Calculated properties

When hcp tin is calculated with AM05 (remark: doubtful: it includes the strain energy of another functional's geometry), the energy relative to the diamond structure is 6.78 meV/atom.